DFT results

Compound, Space group, System, Functional, Remark, Result
a-TiO2 with an OH site density of 4.1 sites/nm², -, "reaction Ru(cymene)(chd) → Ru(cymene)* + chd (Ru(cymene)(chd) = (1,3-cyclohexadiene)(p-cymene)ruthenium), 1.46 nm² supercell", optB88-vdW//r²SCAN+rVV10, r2SCAN+rVV10 missed its lab check on barriers; a higher saddle may lie on the way; a lower path may exist; a spin crossing wasn't calculated; one patch of a glass that a learned potential made; the saddle covers only part of the step, activation energy from the adsorbed state 1.72 eV; TS energy relative to separated reactants 0.16 eV
"H2 adsorbed on (111)-oriented, Al/Sc-terminated Al3Sc after prior adsorption of 10.3 H atoms per nm²", -, surface cell area 1.16 nm², rev-vdW-DF2, -, shortest adsorbate-to-substrate H–Sc bond distance 2.21 Å; intra-adsorbate H–H bond length 0.78 Å
zincite (ZnO), -, "complex of a Zn monovacancy and substitutional Cu on the Zn site (V_Zn–Cu_Zn), charge 0, spin 3/2, about C1 symmetry, nucleus: Cu with 4 O at 1.82 to 1.94 Å, part of the defect and with the most spin", r²SCAN on HSE06 geometries, "transition-metal guests' couplings missed their lab check; another electronic state than HSE06's; sensitive to the k-mesh; rough, as it's sensitive to the k-mesh; the orbital term is left out, and may be large", ⁶³Cu anisotropic hyperfine constant b (A∥ = a + 2b) -19.0 MHz
Al(CH3)2Br_ads on molybdenum (321), -, -, RPBE//rev-vdW-DF2, "the same calculation in rev-vdW-DF2 missed its lab check; some starts fell apart, so it may be short-lived", "adsorption energy E_ads (negative = bound) -1.53 eV; formation energy taking Al(s), HBr(g), CH4(g) and H2(g) as the reference states -1.29 eV"
Cu2O(100) with 5.6 bridging OH per nm² (a model of copper's native oxide), -, "reaction OH* + AcOH → OAc* + H2O (AcOH = acetic acid), 1.43 nm² cell", r²SCAN+rVV10, -, ZPE(TS) − ZPE(separated reactants) -0.01 eV
RuO4 adsorbed on hydroxylated α-cristobalite SiO2(101) with 4.9 single Si–OH groups per nm², -, molecularly adsorbed at 0.61 per nm², rev-vdW-DF2//r²SCAN+rVV10, the same calculation in r2SCAN+rVV10 missed its lab check, adsorption energy (negative if bound) -0.33 eV
an adatom of Bi on free-standing monolayer 2H-WS2, -, -, r²SCAN+rVV10 + spin-orbit coupling, its spin or shape changed in this method; such values missed their lab check, trap level E_t − E_v (+/0) 0.24 eV; trap depth E_c − E_t (+/0) 1.47 eV; absolute (+1/0) transition level (vacuum level = 0) -5.48 eV
gaseous SeOCl⁻, -, "triplet, anion of: chlorooxoselenium", B2GP-PLYP-D3(BJ)//ωB97X-D3(BJ), a ground state's spin is unsure, relative electronic energy of the singlet (triplet = 0) 0.09 eV
H2S adsorbed on bare Ti-terminated TiN(111), -, molecularly adsorbed at 1.08 per nm², RPBE, "the slab's magnetism is unchecked; at best metastable, as a reacted form is lower in r2SCAN+rVV10", shortest S(adsorbate)-Ti(surface) bond length 2.49 Å
alpha-Al2O3, R-3c, "complex of substitutional N on the O site and substitutional C on the O site (N_O–C_O), charge 0, spin 1/2, about C1 symmetry, nucleus: Al with 5 O at 1.87 to 2.00 Å and 1 C at 2.04 Å, 2.04 Å from the atom with the most spin", PBEsol on HSE06 geometries, -, ²⁷Al C_Q -6.71 MHz; net unpaired spin inside the atomic Voronoi polyhedron 0.028 electrons
amorphous InGaZnO4 with a low mass density of 5.24 g cm⁻³, -, "O atom (bonded to 2 In and 1 Ga; 3.10 Å from the defect) at an O vacancy (charge +2; the missing O was bonded to 1 In, 1 Ga and 1 Zn; nearest metals In at 2.2 Å, Zn at 2.2 Å, Ga at 2.8 Å, Zn at 3.1 Å and In at 3.5 Å)", r2SCAN, such values missed their lab check; a learned potential made the glass; includes a lasting rearrangement of the glass, NQCC C_Q for ¹⁷O 5.30 MHz; electric field gradient asymmetry parameter 0.24
amorphous InGaZnO_x (In/Ga/Zn molar ratio 1/2/1), -, "Zn atom (neighbours O at 1.90, 1.96, 2.07 and 2.34 Å; nearest metal Ga at 3.04 Å; 2.32 Å from the defect) at an O vacancy (charge +1; the missing O was bonded to 1 In, 2 Ga and 1 Zn; nearest metals Ga at 1.8 Å, Zn at 2.3 Å, Ga at 2.4 Å, In at 2.5 Å and Ga at 3.6 Å)", r2SCAN, not checked against measurements; a learned potential made the glass; the isotropic part lacks core polarization; this form is never the stable one in HSE06, A_iso(⁶⁷Zn) 24.2 MHz; ⁶⁷Zn hyperfine tensor eigenvalue closest to zero 21.7 MHz; principal ⁶⁷Zn HFCC (middle in magnitude) 22.3 MHz; principal value of A(⁶⁷Zn) with the largest magnitude 28.8 MHz